Computed values

Compound  Symmetry  System  Functional  Result
AgMg23W7TcO48  P1  -  r2SCANh  calculated E_gap 1.5 eV
Lu3As5O12  R3  (3-1-21)-oriented surface  DFT (r2SCAN)  surface energy per unit area 0.8 J/m2